- GaAlNAs (space group P3m1): LDA (VWN) near-Fermi-level density of states (DOS, window half-width ≈ 0.2 eV) 0.141 states/eV per atom
- RuIrGeSi (space group Cmmm, orthorhombic): r²SCAN near-Fermi-level density of states (DOS, window half-width ≈ 0.2 eV) 0.413 states/eV per atom
- Nb₆WAl (space group Cmmm, orthorhombic): LDA (VWN) near-Fermi-level density of states (DOS, window half-width ≈ 0.2 eV) 0.794 states/eV per atom
- Mg₂PdNi (space group P4/mmm, tetragonal): HISS near-Fermi-level density of states (DOS, window half-width ≈ 0.2 eV) 0.248 states/eV per atom